Sr5LuO12 (Pm), far pair by hybrid DFT (HSE06) => calculated width of the largest electronic gap close to E_F 4.284 eV, calculated gap between the highest occupied and lowest unoccupied levels 4.284 eV
TaMo4Si3 (C2/c, No. 15), neutral tantalum vacancy (V_Ta), 32-atom supercell, referenced to the pure elements by DFT (PBEsol) => defect formation enthalpy ΔH_f 1.5 eV
RuAgCu2, (11-20) film, about 8 Å thick by DFT (LDA) => electronic DOS in a window of about ±0.2 eV centered on the Fermi energy 0.799 states/eV per atom
Hf3Ge2(101) (P4/mbm, No. 127), film thickness 9.7 Å by MS1 => work function 3.7 eV